Calculated properties

Crystal, Space group, Case, Method, Result
MgCrO2, Pmna, -, r2SCAN+U, atomic volume 11 Å3/atom
KCr3SiO8, Cm, -, r²SCAN, ΔEf -2.4 eV per atom
LiMn5N4, P-42m, -, r²SCAN, calculated Eg 0.0 eV
CoMnS2, I-42d, transition: Curie, "r2SCAN fit to orders, Monte Carlo", Curie temperature from energy mapping 401 K
CrTiO3, P-1, -, r2SCAN+U, atomic volume 10 Å3/atom
Cr2TiO5, C2/c, -, r²SCAN, bulk modulus B 205 GPa
SrLaTe2, Pnma, -, GGA-PBE, magnetic moment 0.0 Bohr magnetons per atom
LiCuFe2S4, Pmn21, -, r²SCAN, ΔEf -0.7 eV per atom